According to r²SCAN ΔSCF on r²SCAN+rVV10 geometries, a surface Hf atom (bonded to 6 O, and to O of the adsorbate; 1.3 Å below the adsorbate-free surface's top heavy atom) beside intact adsorbed iPrOH on bare monoclinic-phase HfO2 (-111) substrate (coverage 0.76 per nm²) (remark: its lab check passed, but had no case like this; less sure for a transition metal in a compound) has a binding energy offset of the hafnium 4f7/2 photoemission peak from the substrate's own peak of 0.06 eV, an initial-state component of the Hf 4f7/2 binding energy shift with respect to the substrate line of -0.03 eV and a ΔBE_final(Hf 4f7/2) vs. substrate peak of 0.09 eV.